Calculated properties

Crystal & Space group & System & Theory & Remark & Result \\
\hline
ZnIn2MnO6 & R3, No. 146 & - & GW (G₀W₀@HSE06) & - & calculated widest DOS gap near the Fermi level EF 4.145 eV; calculated occupied-unoccupied gap 4.145 eV \\
InGa3AsBi3 & Pmm2, No. 25 & - & PBEsol & - & volume 30.7 A^3/atom \\
V3CoNi2 & P4/mmm & (101) surface, 9.8 Å film & HISS & - & electronic density of states near the Fermi level (within about 0.2 eV) 0.543 states/eV per atom \\
SnTe3 & P4/nmm & (100) surface, 11.0 Å film & PBEsol+D3 & doubtful & electronic density of states near the Fermi level (within about 0.2 eV) 0.345 states/eV per atom \\
La3NOS2 & C2/m, No. 12 & - & r2SCAN+D3(BJ) & - & calculated Eg^dir 2.229 eV \\
(10-10) Zr3RhNi2Ga3 surface & P-62m, No. 189 & 17.9 Å film & vdW-DF2 & - & work function Φ 4.25 eV \\
Ga2AlBAs4 & Cm, No. 8 & - & LDA & doubtful: it includes the strain energy of another functional's geometry & E_f -0.18 eV atom⁻¹ \\
MgNb2Rh3 & P4/mmm & - & HISS & - & calculated band gap Eg 0.00 eV \\
(010) RbInP surface & C2/m, No. 12 & 10.4 Å film & PBEsol & - & ionization potential 2.80 eV \\
ZnWN2 & P63/mmc, No. 194 & - & r2SCAN & - & E_f -0.41 eV atom⁻¹ \\
chalcopyrite-type ZnSnSb2 & - & Cr_Sn, 1 in 8 & r2SCAN & doubtful: the moment doesn't fit the electron count, so bands are partly filled on this k-mesh & net spin magnetization integrated over the cell 2.766 Bohr magnetons; largest on-site spin moment 3.553 Bohr magnetons \\
Cs2VF4 & I4/mmm & - & HSE06 & not the ground state & largest on-site spin moment 2.442 Bohr magnetons \\
Hf4Fe & I4/m & (100) surface, 7.7 Å film & HISS & - & magnetic moment per atom 0.18 μB per atom \\
RaCrS2 & P4/nmm & - & PBEsol & - & electronic density of states near the Fermi level (within about 0.4 eV) 0.229 states/eV per atom; spin polarization near the Fermi level 65.92 %; largest on-site spin moment 3.279 Bohr magnetons \\
Ag4Sn & I4/m & (110) surface, 4.6 Å film & HSE06 & doubtful: it includes the strain energy of another functional's geometry & γ_surf 0.92 J/m2 \\
VMo7 & R-3m, No. 166 & - & optPBE-vdW & - & electronic density of states near the Fermi level (within about 0.4 eV) 0.595 states/eV per atom \\
L12 TiPd3 & Pm-3m, No. 221 & Pt_Ti, 1 in 8 & HSE06 & doubtful: the average over energy may be far from the value at the Fermi level itself, and can even change the other way & electronic density of states near the Fermi level (within about 0.4 eV) 0.244 states/eV per atom \\
MgAc2O4 & I4/mmm & - & PBE0-1/3 & - & calculated widest DOS gap near the Fermi level EF 5.287 eV; calculated occupied-unoccupied gap 5.287 eV \\
Ca6Sn2NF & Fm-3m, No. 225 & - & HSEsol+SOC & - & median optical transition energy E_med 2.598 eV \\
(101) BaBe2N2 surface & I4/mcm, No. 140 & 9.3 Å film & PBEsol+D3 & - & ionization potential 3.18 eV \\
Sn3Ge2 & Cm & Si substituting for Ge (next to 4 Ge and 4 Sn), 8.33% Si & MVS & - & electronic density of states near the Fermi level (within about 0.4 eV) 0.372 states/eV per atom \\
Ti4ZnGe7 & I-4m2, No. 119 & Si_Ge (site 3 of 5), 3.57% Si & HSE06 & - & electronic density of states near the Fermi level (within about 0.4 eV) 0.318 states/eV per atom \\
Nb6CuP2 & P-62m & - & HSE06 & - & electronic density of states near the Fermi level (within about 0.4 eV) 0.576 states/eV per atom \\
Sr3Sc2Cu2O5Se2 & I4/mmm, No. 139 & V_Sc^0, 28-atom cell & TM & doubtful: the moment doesn't fit the electron count, so bands are partly filled on this k-mesh & net spin magnetization integrated over the cell 0.835 Bohr magnetons; largest on-site spin moment 0.314 Bohr magnetons \\
Hf2Zr2S5Te3 & - & sheet & HISS & - & electronic density of states near the Fermi level (within about 0.4 eV) 0.079 states/eV per atom \\
CaLa2Te3 & P-3m1, No. 164 & - & HSE06 & - & calculated band gap Eg 0.00 eV \\
Ba3SrIr2O8 & Amm2, No. 38 & - & PBEsol & - & E_f -2.03 eV atom⁻¹ \\
(100) SrHfIr2Al surface & I-4m2, No. 119 & 17.0 Å film & HLE17 & doubtful & electronic density of states near the Fermi level (within about 0.2 eV) 0.503 states/eV per atom \\
(100) LaPdCuSn2 surface & P4/nmm, No. 129 & 6.7 Å film & PBEsol & - & calculated band gap Eg 0.00 eV \\
Pt2Ge & I4/mmm & Al substituting for Ge, 1 in 8 & PBEsol & - & substitution energy -1.10 eV \\
VSn3S6Se2 & P2/m & Ga substituting for Sn (site 2 of 3), 1 in 6 & rVV10 & - & substitution energy 0.18 eV \\
NbI5 & P21/c, No. 14 & Se_I (site 2 of 5), 1 in 20 & HSE06+D3(BJ) & - & substitution energy 1.49 eV \\